Calculated properties

Formula & Space group & System & Method & γ_surf [J/m²] \\
\hline
MgTiOsIr & F-43m & (311) surface & r²SCAN & 2.42 \\